First-principles data

## In$_3$GaAlAs$_5$ in Cm
HSE06 hybrid DFT results
electron effective mass: 0.05 electron masses